Within r2SCAN, Ga$_{5}$O$_{7}$(OH) (P6$_{3}$mc) is found to have a rms displacement at 298 K (Ga, c) of 0.068 Å, a rms displacement at 298 K (Ga, perpendicular to c) of 0.059 Å, a rms displacement at 298 K (O, c) of 0.074 Å, a rms displacement at 298 K (O, perpendicular to c) of 0.069 Å, a rms displacement at 298 K (H, c) of 0.092 Å and a rms displacement at 298 K (H, perpendicular to c) of 0.193 Å.

bismuth magnesium oxide (Bi$_{2}$MgO$_{4}$) (C2/m) was studied in r2SCAN, where its rms displacement at 298 K (O, a) equals 0.097 Å, its rms displacement at 298 K (O, b) equals 0.093 Å and its rms displacement at 298 K (O, c) equals 0.091 Å.